According to r2SCAN with semicore states, a Zn atom (bonded to 4 O at 1.93 to 2.00 Å) in amorphous InGaZnO4 generated with a cooling rate of 3 K/ps (defect-free, melt-quenched sample 7) (remark: such values missed their lab check; a learned potential made the glass) has a C_Q(⁶⁷Zn) of -11.9 MHz.